Simulation summary

Experiment gives ZnO (phase not stated) a band gap of 3.44 eV (direct, extrapolated to 0 K). At the HSE06@PBE level, rock-salt ZnO (space group Fm-3m) shows a calculated band gap of 2.63 eV.